Computed values

short-circuited metal-insulator-metal stack (metal: Pt(111), insulator: wurtzite Al0.67Sc0.33N(0001)), 8 cation planes thick, ordered alloy with zigzag chains of the rarer cation, fcc Pt strained to fit the film, abrupt single-domain model, with 1/3 H added for each outermost cation at its top interface, polarized away from the top interface, at the interface that the polarization points toward; r2SCAN+rVV10 (remark: not checked against measurements); surface density of contacts between the film's Al and the electrode's Pt: 7.2 per nm²; shortest contact distance between film Al and electrode Pt atoms: 2.52 Å; average Al(film)–Pt(electrode) bond length: 2.53 Å; surface density of contacts between the film's Sc and the electrode's Pt: 14.5 per nm²; shortest contact distance between film Sc and electrode Pt atoms: 2.69 Å; average Sc(film)–Pt(electrode) bond length: 3.13 Å